[LDA] cubic VC, -1.6% (001) biaxial strain: N(E) within ~0.2 eV of EF = 0.533 states/eV per atom, avg. Fermi velocity vF = 4.858 10⁵ m/s
[PET-OMAD-S (machine-learned potential)] Zr3Si3N8 (space group R3): lowest optical phonon frequency at Γ (imaginary shown as negative) = 114.9 cm^-1